DFT results

We ran hybrid DFT (HSE06) on the C_O–Si_Hf center in ordered Hf0.5Zr0.5O2 (Pc, monoclinic) (polar orthorhombic phase, Hf and Zr in alternate (001) planes, charge +1, spin 1/2, on the O site with 2 Hf and 1 Zr at a mean 2.11 Å, about C1 symmetry, nucleus: O with 1 C at 1.44 Å, 1 Hf at 2.13 Å and 2 Zr at 2.26 to 2.87 Å, 1.44 Å from the atom with the most spin) and found that its isotropic ¹⁷O hyperfine constant A_iso is -6.79 MHz, its anisotropic part b of the ¹⁷O hyperfine interaction (A∥ = a_iso + 2b) is -13.2 MHz, its ¹⁷O quadrupole coupling constant is -7.69 MHz, its EFG asymmetry parameter η is 0.69, its integrated spin magnetization in the atom's Voronoi volume is 0.076 electrons and its site-projected net spin of s character (PAW sphere) is 0.001 electrons.
We ran HSE06 on r2SCAN geometries on an H atom (neighbours Zn at 1.75 Å (which has 3 O), Zn at 1.77 Å (3 O); nearest O at 2.56 and 2.71 Å) at an O vacancy with one H 2.1 Å away (charge 0; as H on metal; the missing O was bonded to 2 In and 1 Zn; the metals nearest to the vacant site are In at 2.1 Å, In at 2.1 Å, Zn at 2.4 Å, Zn at 3.6 Å and Zn at 3.6 Å) in a-InGaZnO4 at a low density of 5.53 g/cm³ (remark: a learned potential made the glass; the structure isn't a minimum in HSE06; it may ionize in a larger cell; this form is never the stable one in HSE06) and found that its spin-up minus spin-down s-electron count in the atomic PAW sphere is 0.015 electrons.